First-principles data

1. tetragonal ScNbPt6 (No. 123): r²SCAN absorptive part of the interband relative permittivity at 3 eV 29, absorptive part of the interband relative permittivity at 5 eV 7.8
2. trigonal Sr3Au2Zn2Sb4 (No. 164): r2SCAN+rVV10 absorptive part of the interband relative permittivity at 3 eV 17, absorptive part of the interband relative permittivity at 5 eV 8.4
3. tetragonal SrAl8 (No. 139): r²SCAN absorptive part of the interband relative permittivity at 3 eV 12, absorptive part of the interband relative permittivity at 5 eV 2.2
4. tetragonal NiPd4In5 (No. 123): r²SCAN absorptive part of the interband relative permittivity at 3 eV 9.8, absorptive part of the interband relative permittivity at 5 eV 8.2
5. monoclinic Ca2Cu3Zn2 (No. 12): r²SCAN absorptive part of the interband relative permittivity at 3 eV 6.5, absorptive part of the interband relative permittivity at 5 eV 3.5
6. 3R-Nb2CS2: r2SCAN+rVV10 absorptive part of the interband relative permittivity at 0.5 eV 47, absorptive part of the interband relative permittivity at 0.75 eV 21, absorptive part of the interband relative permittivity at 1 eV 6.6, absorptive part of the interband relative permittivity at 1.25 eV 4.5, absorptive part of the interband relative permittivity at 1.5 eV 4.0, absorptive part of the interband relative permittivity at 2 eV 5.6
7. orthorhombic Ba6Ag5Ga (No. 71): r²SCAN absorptive part of the interband relative permittivity at 3 eV 8.1, absorptive part of the interband relative permittivity at 5 eV 4.4
8. Nb2NiRh (P4/mmm): r²SCAN absorptive part of the interband relative permittivity at 0.5 eV 65, absorptive part of the interband relative permittivity at 0.75 eV 40, absorptive part of the interband relative permittivity at 1 eV 41, absorptive part of the interband relative permittivity at 1.25 eV 41, absorptive part of the interband relative permittivity at 1.5 eV 42, absorptive part of the interband relative permittivity at 2 eV 31
9. hexagonal Sc6MnGa2 (No. 189): r²SCAN absorptive part of the interband relative permittivity at 0.5 eV 33, absorptive part of the interband relative permittivity at 0.75 eV 32, absorptive part of the interband relative permittivity at 1 eV 36, absorptive part of the interband relative permittivity at 1.25 eV 25, absorptive part of the interband relative permittivity at 1.5 eV 19, absorptive part of the interband relative permittivity at 2 eV 12
10. tetragonal Pd9AlSn2 (No. 123): r²SCAN absorptive part of the interband relative permittivity at 0.5 eV 43, absorptive part of the interband relative permittivity at 0.75 eV 31, absorptive part of the interband relative permittivity at 1 eV 27, absorptive part of the interband relative permittivity at 1.25 eV 43, absorptive part of the interband relative permittivity at 1.5 eV 49, absorptive part of the interband relative permittivity at 2 eV 33
11. orthorhombic NdPd2Ge (No. 62): r²SCAN absorptive part of the interband relative permittivity at 3 eV 12, absorptive part of the interband relative permittivity at 5 eV 7.6
12. NbNiSn (F-43m): r²SCAN absorptive part of the interband relative permittivity at 3 eV 18, absorptive part of the interband relative permittivity at 5 eV 8.8
13. orthorhombic In5Sb (No. 38): r²SCAN absorptive part of the interband relative permittivity at 3 eV 8.3, absorptive part of the interband relative permittivity at 5 eV 2.1
14. Ca2Ir7Al12 (P-6): r²SCAN absorptive part of the interband relative permittivity at 0.5 eV 60, absorptive part of the interband relative permittivity at 0.75 eV 34, absorptive part of the interband relative permittivity at 1 eV 31, absorptive part of the interband relative permittivity at 1.25 eV 31, absorptive part of the interband relative permittivity at 1.5 eV 22, absorptive part of the interband relative permittivity at 2 eV 15
15. YPt2ZnGa2 (P-3m1): r²SCAN absorptive part of the interband relative permittivity at 0.5 eV 86, absorptive part of the interband relative permittivity at 0.75 eV 47, absorptive part of the interband relative permittivity at 1 eV 21, absorptive part of the interband relative permittivity at 1.25 eV 13, absorptive part of the interband relative permittivity at 1.5 eV 14, absorptive part of the interband relative permittivity at 2 eV 8.8
16. cubic TiCoCuZn (No. 216): r²SCAN absorptive part of the interband relative permittivity at 3 eV 14, absorptive part of the interband relative permittivity at 5 eV 8.1
17. tetragonal ordered PdIn0.5Ga0.5 (No. 123): r²SCAN absorptive part of the interband relative permittivity at 0.5 eV 27, absorptive part of the interband relative permittivity at 0.75 eV 11, absorptive part of the interband relative permittivity at 1 eV 6.2, absorptive part of the interband relative permittivity at 1.25 eV 7.3, absorptive part of the interband relative permittivity at 1.5 eV 8.6, absorptive part of the interband relative permittivity at 2 eV 12
18. Y3In3TiS8 (R-3m): r2SCAN+rVV10 absorptive part of the interband relative permittivity at 0.5 eV 1.3, absorptive part of the interband relative permittivity at 0.75 eV 2.2, absorptive part of the interband relative permittivity at 1 eV 4.3, absorptive part of the interband relative permittivity at 1.25 eV 6.5, absorptive part of the interband relative permittivity at 1.5 eV 6.7, absorptive part of the interband relative permittivity at 2 eV 2.6
19. cubic Tm4RhIn (No. 216): r²SCAN absorptive part of the interband relative permittivity at 3 eV 14, absorptive part of the interband relative permittivity at 5 eV 7.8
20. Ti3Mn2Fe (P4/mmm): r²SCAN absorptive part of the interband relative permittivity at 0.5 eV 81, absorptive part of the interband relative permittivity at 0.75 eV 46, absorptive part of the interband relative permittivity at 1 eV 29, absorptive part of the interband relative permittivity at 1.25 eV 23, absorptive part of the interband relative permittivity at 1.5 eV 19, absorptive part of the interband relative permittivity at 2 eV 16
21. trigonal Zr3Te4S2 (No. 156): r2SCAN+rVV10 absorptive part of the interband relative permittivity at 0.5 eV 0.84, absorptive part of the interband relative permittivity at 0.75 eV 5.3, absorptive part of the interband relative permittivity at 1 eV 15, absorptive part of the interband relative permittivity at 1.25 eV 16, absorptive part of the interband relative permittivity at 1.5 eV 13, absorptive part of the interband relative permittivity at 2 eV 11
22. Sr2Pt2Au (C2/c): r²SCAN absorptive part of the interband relative permittivity at 0.5 eV 28, absorptive part of the interband relative permittivity at 0.75 eV 30, absorptive part of the interband relative permittivity at 1 eV 26, absorptive part of the interband relative permittivity at 1.25 eV 16, absorptive part of the interband relative permittivity at 1.5 eV 15, absorptive part of the interband relative permittivity at 2 eV 14
23. rhombohedral Ba3Pt8In (No. 160): r²SCAN absorptive part of the interband relative permittivity at 0.5 eV 40, absorptive part of the interband relative permittivity at 0.75 eV 27, absorptive part of the interband relative permittivity at 1 eV 20, absorptive part of the interband relative permittivity at 1.25 eV 20, absorptive part of the interband relative permittivity at 1.5 eV 27, absorptive part of the interband relative permittivity at 2 eV 26
24. tetragonal MnSnO4 (No. 119): r2SCAN+U absorptive part of the interband relative permittivity at 0.5 eV 5.0, absorptive part of the interband relative permittivity at 0.75 eV 4.4, absorptive part of the interband relative permittivity at 1 eV 5.9, absorptive part of the interband relative permittivity at 1.25 eV 4.0, absorptive part of the interband relative permittivity at 1.5 eV 1.0, absorptive part of the interband relative permittivity at 2 eV 2.5